First-principles data

In2Al2SeS5 [C2] / GGA-PBEsol / direction-averaged hole mass m_h (harmonic mean): 0.776 m_0 / enthalpy of mixing ΔH_mix from the R32 end members InAlS3 and InAlSe3: 12.29 meV/atom
CrOCl [Pmmn], free-standing 2D crystal, 1 layer / rev-vdW-DF2 / direction-averaged hole mass m_h (harmonic mean): 0.633 m_0 / largest single-site spin moment (m_max): 2.831 Bohr magnetons
BaScAlB2O7 [R3] / GGA-PBEsol (remark: doubtful) / direction-averaged hole mass m_h (harmonic mean): 6.529 m_0
LiAgS [I4/mmm] / GGA-PBEsol / direction-averaged hole mass m_h (harmonic mean): 1.329 m_0